| Formula | Method | Length of the reacting Cu–I bond in the first reactant [angstrom] | Cu–I Mayer bond order in the first reactant (reacting bond) | Hirshfeld charge q_Cu in reactant 1 [e] | d(H–N) of the reacting bond in the second reactant [angstrom] | H–N Mayer bond order in the second reactant (reacting bond) |
|---|---|---|---|---|---|---|
| gas-phase ligand exchange CuI + (CH3)2NNH2 → Cu(CH3N(CH3)NH) + HI | ωB97X-D3(BJ) | 2.37 | 1.04 | 0.36 | 1.01 | 0.99 |